First-principles data

Compound, Space group, System, Method, Remark, Result
α-Al2O3, "R-3c, #167", "Hf-for-Al substitution (Hf_Al), q = +1", DFT (r2SCAN), "such values missed their lab check, which had only other elements", initial-state Al 2p binding-energy shift from the perfect crystal (one atom 2.8 Å from the defect's centre) 0.55 eV; initial-state Al 2p binding-energy shift from the perfect crystal (mean over 3 atoms 2.9 Å from the defect's centre) 0.52 eV; initial-state Al 2p binding-energy shift from the perfect crystal (mean over 2 atoms 3.3 Å from the defect's centre) 0.38 eV
AlN, -, "Mo-for-Al substitution (Mo_Al), q = +3", DFT (r2SCAN), "such values missed their lab check, which had only other elements", "initial-state Al 2p binding-energy shift from the perfect crystal (mean over 3 atoms 3.1 Å from the defect's centre) 1.70 eV; initial-state Al 2p binding-energy shift from the perfect crystal (mean over 4 atoms 3.2 Å from the defect's centre, the lower in value of 2 sorts there) 1.65 eV; initial-state Al 2p binding-energy shift from the perfect crystal (mean over 3 atoms 3.2 Å from the defect's centre, the higher in value of 2 sorts there) 1.70 eV"